transition-state theory on ωB97M-V//r²SCAN+rVV10 run on amorphous SiO2 with 4.1 OH per nm², bis(ethylcyclopentadienyl)ruthenium adsorbed on a full inhibitor layer of hexamethyldisilazane (bound by SiMe3(NHSiMe3) + H* → SiC3H9* + SiC3H11N; 2.8 per nm²), less one molecule per cell,, 1.45 nm² cell (remark: not checked against measurements; one patch of a glass that a learned potential made; the slab has a lower form; with estimated vibrations) finished: kB T² d ln k_des/dT for molecular desorption at 250 °C = 0.72 eV, log10(k_des/s⁻¹) for molecular desorption at 150 °C = 9.6, log10(k_des/s⁻¹) for molecular desorption at 250 °C = 11.3, log10(k_des/s⁻¹) for molecular desorption at 350 °C = 12.4